Calculated properties

crystal & space group & theory & G [GPa] & modulus of elasticity in tension [GPa] & Poisson ratio (ν) & density [g/cc] & bulk modulus [GPa] & universal anisotropy & observed \\
\hline
Co6FeGa5 & Cmmm & r2SCAN meta-GGA & 94.3 & 241 & 0.28 & 9.01 & 181 & 0.77 & - \\
BMn2O4 & P2_1/c & r2SCAN+U & 54.6 & 145 & 0.33 & 4.25 & 134 & 0.60 & - \\
C4Nb4Ti & I4/m & r2SCAN meta-GGA & 152 & 375 & 0.23 & 7.03 & 232 & 0.13 & - \\
GaPtTh & P-62m & r2SCAN meta-GGA & 49.4 & 131 & 0.33 & 12.9 & 126 & 0.22 & - \\
ErCrO4 & I4122 & r2SCAN+U & 54.7 & 146 & 0.34 & 6.12 & 146 & 1.9 & - \\
BHf2Se & R-3m & r2SCAN meta-GGA & 103 & 247 & 0.21 & 10.9 & 141 & 0.19 & - \\
Pa2TeO8 & C2/m & r2SCAN meta-GGA & 74.5 & 194 & 0.30 & 8.39 & 150 & 2.4 & - \\
Hg5O10Re2 & P2_1/c & r2SCAN+rVV10 & 13.5 & 36.6 & 0.36 & 8.77 & 37.8 & 3.0 & - \\
NaMg4(AsO4)3 & I-42d & r2SCAN meta-GGA & 65.3 & 166 & 0.27 & 4.01 & 120 & 0.20 & - \\
NiSe4V2 & C2/m & r2SCAN meta-GGA & 44.5 & 111 & 0.25 & 6.02 & 73.8 & 0.28 & - \\
FePd2Pt & P4/mmm & r2SCAN meta-GGA & 74.5 & 200 & 0.34 & 13.3 & 206 & 0.77 & - \\
CaIn7Pt2 & I4/mmm & r2SCAN meta-GGA & 33.2 & 86.3 & 0.30 & 8.85 & 72.1 & 0.11 & - \\
TaAsO4 & P-1 & r2SCAN meta-GGA & 44.9 & 107 & 0.19 & 6.51 & 55.9 & 0.60 & - \\
Al7Cu16Er6 & Fm-3m & r2SCAN meta-GGA & 62.1 & 156 & 0.26 & 8.14 & 106 & 0.00 & - \\
Al4Co2GaZr & I4/mmm & r2SCAN meta-GGA & 98.4 & 237 & 0.20 & 5.61 & 133 & 0.12 & - \\
Cu2O4S & C2/c & r2SCAN meta-GGA & 11.4 & 30.5 & 0.34 & 4.08 & 26.9 & 1.9 & Cu2O4S (Fddd): density = 3.605 g/cm³ \\
B7Cl7Pr8 & P-1 & r2SCAN meta-GGA & 35.4 & 87.2 & 0.23 & 5.26 & 53.1 & 0.43 & - \\
Bi5Ca3 & I-4m2 & r2SCAN+rVV10 & 9.3 & 26.0 & 0.40 & 7.95 & 42.8 & 2.0 & - \\
As4S5 & P21/m & r2SCAN+rVV10 & 8.5 & 21.3 & 0.25 & 3.36 & 14.2 & 0.64 & density = 3.385 g/cm³ (uzonite) \\
Ca2Bi2Se5 & P-3m1 & r2SCAN+rVV10 & 24.2 & 59.9 & 0.24 & 5.94 & 36.6 & 1.0 & - \\
F5Ni3O & P1 & r2SCAN+U & 42.4 & 114 & 0.34 & 4.81 & 121 & 3.4 & - \\
Ca3Cu2Ni2P4 & P-3m1 & r2SCAN meta-GGA & 55.4 & 138 & 0.25 & 4.26 & 88.8 & 0.13 & - \\
BaPtBi2 & Cmmm & r2SCAN+rVV10 & 22.1 & 58.5 & 0.32 & 10.2 & 53.3 & 4.3 & - \\
Nb2Pt & P42/mnm & r2SCAN meta-GGA & 107 & 277 & 0.30 & 12.4 & 226 & 0.28 & - \\